Calculated properties

Task: estimate the r2SCAN+rVV10 result for an m-ZrO<sub>2</sub> (110) slab in vacuum (P21/c, 10 cation layers) (pristine surface) (remark: the same calculation in HSE06 missed its lab check; the k-mesh can miss a band edge).
Answer: ionisation energy (from the bulk band edge, mean of both faces) 6.10 eV